Compound & Symmetry & Case & Functional & Remark & Result \\
\hline
cubic Y$_2$O$_3$ & Ia$\bar{3}$, #206 & nearest-neighbor N$_{\mathrm{O}}$–N$_{\mathrm{O}}$ pair, lowest-energy configuration for each charge state & DD-r²SCAN & the supercell may bias an open shell's anisotropy; not checked against measurements & slope of the formation energy with tensile biaxial strain in the (001) plane (charge +3, Fermi level at the valence band top, minimum over orientations) -169 meV/%; slope of the formation energy with tensile biaxial strain in the (001) plane (charge +3, Fermi level at the valence band top, maximum over orientations) -41 meV/%; slope of the formation energy with tensile strain under uniaxial stress along [110] (charge +3, Fermi level at the valence band top, minimum over orientations) -76 meV/%; slope of the formation energy with tensile strain under uniaxial stress along [110] (charge +3, Fermi level at the valence band top, maximum over orientations) 17 meV/% \\
single Mo adatom on Al(111) with 0.25 ML Zr substituted into the top layer & - & - & transition-state theory on r²SCAN+rVV10 & not checked against measurements; the adatom is metastable, as it's lower once it enters or rearranges the surface; functionals disagree on its spin; the added element's arrangement is assumed; only a scale, as the barrier is under 3 kT & rate per path of hopping in the easiest direction (250 °C) 1.5e+11 s⁻¹; rate per path of hopping in the easiest direction (400 °C) 2.8e+11 s⁻¹ \\
dissociation of adsorbed N$_2$O to adsorbed N$_2$ and O on Ru(0001) with 2.5 preadsorbed acetylacetonate ligands per nm² & - & 1.59 nm² cell, acac: acetylacetonate & rev-vdW-DF2 & this method missed its lab check on clean surfaces' barriers & activation barrier from the adsorbed reactant 0.12 eV; reverse activation barrier from the separately adsorbed products 2.76 eV; energy of the transition state relative to the gas-phase reactant -1.24 eV \\
single Y atom adsorbed on the pristine β-Mo$_2$N(001) surface & - & - & r²SCAN+rVV10 & this method missed its lab check on metal adatoms; the slab's magnetism may be an artefact & adsorption energy from the free atom (negative if bound) -4.813 eV \\